Calculated properties

compound; space group; system; method; remark; result
Y3In3ZrTe8; R-3m; absolute temperature 300 K; r2SCAN+rVV10; -; "median mean free path Λ of thermal energy carriers 13 nm; median heat-carrier speed 1.5 km/s; median heat-carrier lifetime 7.6 ps"
YSF (yttrium sulfofluoride); R-3m; absolute temperature 600 K; DFT (r2SCAN); -; "cubic anharmonic force as a percentage of the harmonic force at classical thermal displacements 25; percentage share of four-phonon interactions in the scattering of heat-conducting phonons 14; percent of lattice heat conduction due to interband phonon tunneling 11"
BaSb3; C2/m; -; HSE06+SOC; -; "S (undoped, highest-σ direction, 300 K) 9 μV/K; S (undoped, highest-σ direction, 600 K) 14 μV/K; S (undoped, highest-σ direction, 900 K) 12 μV/K; Seebeck coeff. (intrinsic, 2nd most conductive direction, 300 K) 2 μV/K; Seebeck coeff. (intrinsic, 2nd most conductive direction, 600 K) -6 μV/K; Seebeck coeff. (intrinsic, 2nd most conductive direction, 900 K) -19 μV/K"
Pb2UTeO8; P21/c; absolute temperature 300 K; DFT (r2SCAN); -; "lattice heat conductivity 2.2 W m⁻¹ K⁻¹; κ_lat without phonon-isotope scattering 2.2 W m⁻¹ K⁻¹; lattice thermal conductivity κL for 100 nm grains 1.8 W m⁻¹ K⁻¹; lattice contribution to the thermal diffusivity 1.0 mm²/s; volumetric heat capacity at constant volume 2.23 MJ/(m³ K); heat-capacity-weighted anharmonic phonon linewidth as a percentage of frequency 2.6"
pyrite-type palladium diarsenide; -; -; DFT (r2SCAN); -; "transition temperature Tc calculated with μ* set to 0.10 0.00 K; transition temperature Tc calculated with μ* set to 0.16 0.00 K"
Rb2PdF6; P63mc; -; DFT (r2SCAN); -; "Rb-projected mean phonon frequency 80 1/cm; Pd-projected mean phonon frequency 273 1/cm; F-projected mean phonon frequency 297 1/cm"
Ca2BiCrO6; P21/m; absolute temperature 600 K; r2SCAN+U; -; "lattice heat conductivity 2.1 W m⁻¹ K⁻¹; κ_lat without phonon-isotope scattering 2.1 W m⁻¹ K⁻¹; lattice thermal conductivity κL for 100 nm grains 1.8 W m⁻¹ K⁻¹; lattice contribution to the thermal diffusivity 0.64 mm²/s; volumetric heat capacity at constant volume 3.19 MJ/(m³ K); heat-capacity-weighted anharmonic phonon linewidth as a percentage of frequency 7.9"
CaAg2Te2; P-3m1; -; r2SCAN+SOC; -; intrinsic carrier density at 900 K 7.3e+15 cm^-3
alpha-magnesium dihydride; -; -; DFT (r2SCAN); -; highest polar LO phonon frequency 1427 1/cm
SrCaMgBi2; Cmc21; absolute temperature 300 K; r2SCAN+rVV10; -; "lattice heat conductivity 1.6 W m⁻¹ K⁻¹; κ_lat without phonon-isotope scattering 1.6 W m⁻¹ K⁻¹; lattice thermal conductivity κL for 100 nm grains 1.1 W m⁻¹ K⁻¹; lattice contribution to the thermal diffusivity 1.3 mm²/s; volumetric heat capacity at constant volume 1.23 MJ/(m³ K); heat-capacity-weighted anharmonic phonon linewidth as a percentage of frequency 2.0"
CuAlZrS4; Imma; holes in the valence band; r2SCAN+SOC; The undoped crystal's own electrons and holes change the coefficient by 10 μV/K or more up to 10¹⁸ per cm³ at 300 K, up to 10¹⁹ at 600 K and up to 10²⁰ at 900 K, and the second set's often at heavier doping and lower temperature too. Those values, of which some even have their sign reversed, hang on the gap, and on giving electrons and holes the same relaxation time. r2SCAN usually makes a gap too narrow. HSE06 gives these bands a gap of 0.86 eV; "largest ratio of power factor to scattering time at 300 K 15 ×10¹⁰ W/(m K² s); largest ratio of power factor to scattering time at 600 K 34 ×10¹⁰ W/(m K² s); largest ratio of power factor to scattering time at 900 K 48 ×10¹⁰ W/(m K² s)"
CaZr2TeO8; Cmmm; absolute temperature 600 K; DFT (r2SCAN); -; "median mean free path Λ of thermal energy carriers 18 nm; median heat-carrier speed 3.8 km/s; median heat-carrier lifetime 4.4 ps"
Cd4Al6MoO16; I-43m; electrons in the conduction band; r2SCAN+SOC; -; "largest ratio of power factor to scattering time at 300 K 3.0 ×10¹⁰ W/(m K² s); largest ratio of power factor to scattering time at 600 K 8.3 ×10¹⁰ W/(m K² s); largest ratio of power factor to scattering time at 900 K 15 ×10¹⁰ W/(m K² s)"
triclinic CaGe2O5; -; -; DFT (r2SCAN); -; "dω_max/dP 6.3 cm-1/GPa; mode Grüneisen parameter γ of the highest optical phonon 0.91; modulus of volume elasticity 125 GPa"
Cu2OF2; Ibam; -; DFT (r2SCAN); -; ΔEf -1.20 eV/atom
Cu(OH)F; P21/c; -; r2SCAN+rVV10; -; "root-mean-square displacement of Cu along one axis at 0 K 0.043 Å; root-mean-square displacement of O along one axis at 0 K 0.056 Å; root-mean-square displacement of H along one axis at 0 K 0.123 Å; root-mean-square displacement of F along one axis at 0 K 0.065 Å"